DFT results

- amorphous SiO₂ with 4.1 OH/nm², reaction O-H* + Ru(EtCp)(NC4H4) → O-Ru(EtCp)* + pyrrole (Ru(EtCp)(NC4H4) = (ethylcyclopentadienyl)(pyrrolyl)ruthenium) at a full inhibitor layer of bis(dimethylamino)dimethylsilane (bound by SiMe2(NMe2)2 + H* → SiC4H12N* + C2H7N; 2.1 per nm²), 1.45 nm² cell, gas at 10 Pa: transition-state theory on rev-vdW-DF2//r²SCAN+rVV10 (remark: not checked against measurements; one patch of a glass that a learned potential made; the slab has a lower form; with estimated vibrations) Arrhenius activation energy of desorption of the gaseous product (250 °C) 0.64 eV, log10 of the rate constant of desorption of the gaseous product in s⁻¹ (250 °C) 11.6
- a-Si₃N₄ surface bearing 4.3 NH₂ groups and 4.3 NH groups per nm², reaction NH2* + HCOOH → O2CH* + NH3, 1.16 nm² cell, gas at 10 Pa: transition-state theory on optB88-vdW//r²SCAN+rVV10 (remark: not checked against measurements; its edge-sharing tetrahedra may be unusually reactive; one patch of a glass that a learned potential made; the slab has a lower form) Arrhenius activation energy of desorption of the gaseous product (250 °C) 0.20 eV, log10 of the rate constant of desorption of the gaseous product in s⁻¹ (250 °C) 12.8